Computed values

Crystal	Case	Functional	Remark	Infrared intensity per cell for polarization perpendicular to the surface [km/mol]
uncovered (0001) face of ruthenium	band of the in-plane vibration of H bonded to three Ru (the higher in wavenumber of 2 such; one mode per cell) at the reacting site after the step NH3 → NH2* + H* (NH3 dissociates at a bond to H), A_cell = 1.0 nm²	r2SCAN+rVV10	not checked against measurements; the product may have lower forms	0.3
(2×1) Si(001) with H termination everywhere else	band of the Si-Cl stretch of Cl bonded to Si (mixed with the motion of the slab's own bonds; 2 modes per cell) at the reacting site after the step SiH2Cl2(g) → SiH2Cl* + Cl* (at the two atoms of one dimer (bare Si and bare Si)), A_cell = 2.4 nm²	r2SCAN+rVV10	not checked against measurements; this method's intensities are noisy on Si and Ge, and weak ones by twofold or more; the product may have lower forms	35
AlN(10-10) passivated with one NH2 group on every outermost Al and one H atom on every outermost N	band of the antisymmetric N-H stretch of weakly hydrogen-bonded NH2 bonded to Al and Hf (one mode per cell) at the reacting site after the step N-H* + Hf(NEtMe)4 → N-Hf(NEtMe)3* + HNEtMe, A_cell = 0.9 nm²	r2SCAN+rVV10	not checked against measurements; noisy force constants; the product may have lower forms	1.1
OH-terminated α-cristobalite SiO2(101) with 4.9 single Si-OH groups per nm²	band of the bend of OH bonded to In and Si (one mode per cell) at the reacting site after the step O-H* + InMe3 → O-InMe2* + CH4, A_cell = 1.6 nm²	PBEsol	not checked against measurements; the product may have lower forms	43
β-Si3N4(0001) covered with NH2 (6.0 nm⁻²) and NH (6.0 nm⁻²)	band of the antisymmetric Si-N stretch of NH bonded to two Si (one mode per cell) at the reacting site before the step N-H* + Hf(OMe)4 → N-Hf(OMe)3* + MeOH, A_cell = 1.5 nm²	r2SCAN+rVV10	not checked against measurements; less sure, as it couples to atoms that were held	2.4
hydroxyl-terminated monoclinic HfO2(-111) with 2.3 terminal and 2.3 bridged OH per nm²	band of the bend of OH bonded to Hf (one mode per cell) at the reacting site before the step O-H* + Hf(OMe)4 → O-Hf(OMe)3* + MeOH, A_cell = 1.3 nm²	rev-vdW-DF2	not checked against measurements	21
H-saturated Ge(100)-2×1 (two H per dimer, one on each Ge)	band of the antisymmetric C-H stretch of CH3 bonded to N (2 modes per cell) at the reacting site after the step Ge-H* + SiMe3(NMe2) → Ge-NMe2* + SiHMe3, A_cell = 1.3 nm²	r2SCAN+rVV10	not checked against measurements; this method's intensities are noisy on Si and Ge, and weak ones by twofold or more; the product may have lower forms	18
hydroxylated α-Al2O3(0001), with 15.3 bridging OH per nm²	band of the Al-O stretch of OH bonded to two Al (mixed with the bend of OH bonded to two Al; motion of the slab's own bonds; 5 modes per cell) at the reacting site before the step O-H* + O-HfCl3* → (O)2HfCl2* + HCl (earlier: HfCl4 binds at O-H and loses Cl as HCl), 1.4 nm² cell	PBEsol	not checked against measurements; less sure, as it couples to atoms that were held	18